PBE0 run on Ru4Si3Ge in R3 (remark: doubtful: it includes the strain energy of another functional's geometry) finished: energy of mixing from RuSi and RuGe in the P213 structure = 10.79 meV/atom